First-principles data

| compound | space group | theory | remark | result |
|---|---|---|---|---|
| InGa5P3Bi3 | P3m1 | r2SCAN+SOC | doubtful: it includes the strain energy of another functional's geometry | ΔH_f -0.08 eV atom⁻¹ |
| MgLi5 | P-62m | PBEsol | - | ΔH_f -0.02 eV atom⁻¹ |
| Cu2POF5 | Imm2 | SevenNet-0 (machine-learned potential) | - | lowest Γ-point phonon frequency excluding acoustic modes (imaginary reported as negative) -94.40 cm-1 |
| LaAuOS | Cmme | vdW-DF2 | - | bulk modulus B 69 GPa |